Computed values

CeCl6NaSn in P-31c by r2SCAN+U shifted to the HSE06 gap -> refractive index in the long-wavelength limit 1.75, high-frequency dielectric constant ε_∞ 3.07, 589 nm refractive index 1.78, birefringence in the long-wavelength limit 0.019, birefringence (λ = 589 nm) 0.019, Abbe number V_d 36
C12H10ClNO2Ru in P-1 by r2SCAN+rVV10 shifted to the HSE06 gap -> refractive index in the long-wavelength limit 1.90, high-frequency dielectric constant ε_∞ 3.60, 589 nm refractive index 1.96, birefringence in the long-wavelength limit 0.256, birefringence (λ = 589 nm) 0.299, Abbe number V_d 20